Computed values

tetragonal Cu2ScSi2 in I4/mmm, #139
functional: r2SCAN meta-GGA
volume per atom: 14.5 A^3/atom

tetragonal ZrBaN2 in P4/nmm, #129
functional: r²SCAN, with faces that PET-OMat relaxed and DFT didn't
E_f of a 5 nm particle (ML-relaxed slabs, no DFT relaxation): -1.415 eV/atom

tetragonal Co2ThGe2 in I4/mmm, #139
functional: r2SCAN meta-GGA
D_calc: 9.86 g/cm3
energy relative to competing phases: -54 meV per atom
cohesive energy of the solid: 5.20 eV/atom
electronic density of states at the Fermi level N(E_F): 0.51 per eV per atom

orthorhombic KCl3 in Pnnm, #58
functional: r²SCAN+rVV10
calculated electronic band gap: 2.88 eV

chalcostibite-type CuSbSe2
functional: DFT (PBE)
total magnetic moment per atom: 0.00 μ_B/atom

cubic AcN in Fm-3m, #225
functional: r2SCAN meta-GGA
D_calc: 9.45 g/cm3
cohesive energy of the solid: 5.45 eV/atom

ScRh3C in Pm-3m
functional: r2SCAN meta-GGA
total magnetic moment per atom: 0.00 μ_B/atom

monoclinic NiTh in P21/m, #11
functional: DFT (PBE)
formation enthalpy: -0.44 eV/atom

MgCuGe in P4/nmm
functional: DFT (PBE)
total magnetic moment per atom: 0.00 μ_B/atom

orthorhombic Ni4TbSi in Cmmm, #65
functional: r2SCAN meta-GGA
volume per atom: 13.3 A^3/atom

Er2NiSb2 in R3m, (10-14) surface
functional: RPBE
DFT (RPBE) adsorption energy for C*: 3.13 eV
RPBE E_ad(CH3): 0.70 eV
ΔE_C* − ΔE_CH3* from RPBE: 2.43 eV

BaAs4O6Te in P6/mmm
functional: vdW-DF3-opt2
calculated electronic band gap: 0.83 eV

(100) tetragonal InAsO4 surface in I41/amd, #141
functional: band alignment in G0W0 (on r²SCAN's bands)
G0W0 ionization potential: 9.92 eV
EA (G0W0, most stable surface): 5.29 eV

cubic Be2CuNi in Fm-3m, #225
functional: r2SCAN meta-GGA
formation enthalpy: -0.26 eV/atom

SiC: 4H-SiC with 4 C and 1 H added, structure d24aa3
functional: PBEsol
energy change from the start: 0.92 eV

(001) monoclinic TlPd6Sr2 surface in C2/m, #12, alt. termination
functional: r2SCAN meta-GGA
surface energy γ: 0.91 J/m^2